{"compound": "1T-platinum diselenide", "space_group": "P-3m1", "system": "2D sheet, layer count 4", "method": "PBE+D3(BJ)", "remark": "doubtful", "density of states within about 0.2 eV of the Fermi energy [states/eV per atom]": 0.177}
{"compound": "Bi1 Ge2 Sb1 Te5(010) slab", "space_group": "Cm", "system": "slab thickness = 6.2 Å", "method": "DFT (PBE)", "surface energy σ [J m⁻²]": 0.08}
{"compound": "pyrite-type CdS2(001) slab", "system": "slab thickness = 12.6 Å", "method": "HSE06@PBE", "calculated direct gap Eg,dir [eV]": 2.502}
{"compound": "As1 In3 N1 P1(11-20) slab", "space_group": "P3m1", "system": "slab thickness = 4.0 Å", "method": "DFT (PBE)", "ionization energy [eV]": 5.43}
{"compound": "PdNiSi2", "space_group": "Pmm2", "system": "C substituting for Si (next to 2 Ni, 4 Pd and 4 Si), 25% C", "method": "optB88-vdW", "density of states within about 0.4 eV of the Fermi energy [states/eV per atom]": 0.329}
{"compound": "C1 Hf3 N2(10-10) slab", "space_group": "P6_322", "system": "slab thickness = 4.7 Å", "method": "r2SCAN meta-GGA", "density of states within about 0.2 eV of the Fermi energy [states/eV per atom]": 0.633}
{"compound": "Li2NbBiO6", "space_group": "R-3", "system": "Sn substituting for Bi, 1 in 4", "method": "revPBE", "total magnetization of the cell [Bohr magnetons]": 1, "maximum local spin moment [Bohr magnetons]": 0.073}
{"compound": "S2 Se2 Sn1 Zr1", "space_group": "Pm", "method": "PBE+D3(BJ)", "cell length a [Å]": 5.940, "cell length b [Å]": 3.697, "c [Å]": 6.568, "calculated density [g/cc]": 4.975, "average nearest-neighbor distance ⟨dNN⟩ [Å]": 2.585, "β angle of the conventional unit cell [°]": 91.30}
{"compound": "ordered Sb2Se0.5Te2.5", "system": "neutral antimony vacancy (VSb) (next to 1 Se and 5 Te) in a sheet, 20-atom simulation cell", "method": "DFT (PBEsol)", "remark": "doubtful", "workfunction [eV]": 5.14}
{"compound": "Pt3PdGe2Si2", "space_group": "Pm", "method": "r2SCAN meta-GGA", "cell length a [Å]": 5.675, "cell length b [Å]": 3.628, "c [Å]": 6.111, "β angle of the conventional unit cell [°]": 90.09}
{"compound": "As2Se3 (arsenic selenide)", "space_group": "P2_1/c", "system": "2D sheet, layer count 3", "method": "HSE06@PBE", "calculated direct gap Eg,dir [eV]": 1.810, "measured": "bulk As2Se3 (phase not stated): smallest direct gap = 2.0 eV (single crystal, 300 K, optical absorption)"}
{"compound": "Cu4 Mg1 Sn1", "space_group": "F-43m", "system": "neutral hydrogen interstitial (H_i), 24-site supercell, all Δμ = 0 relative to the elemental phases", "method": "r2SCAN meta-GGA", "energy of formation [eV]": 0.54}
{"compound": "In6 S2 Se1 Te3", "system": "2D sheet", "method": "r2SCAN meta-GGA", "remark": "doubtful", "electron affinity (EA) [eV]": 4.08}
{"compound": "Ir1 Se1 Te1", "space_group": "Cm", "method": "DFT (PBE)", "cell volume per atom [Å3/atom]": 22.3}
{"compound": "RbLaS2", "space_group": "R-3m", "system": "(11-20) surface, 8.5 Å film", "method": "rVV10", "electron affinity (EA) [eV]": 1.99}
{"compound": "ordered WS0.5Se0.5Te", "space_group": "P3m1", "system": "bismuth at the selenium position (BiSe), 1 in every 4 substituted", "method": "r2SCAN+D3(BJ)", "cell length a [Å]": 3.386, "c [Å]": 13.62, "average of the 3 shortest interatomic distances from the doping site [Å]": 2.855, "relative change in volume per atom [%]": 1.591}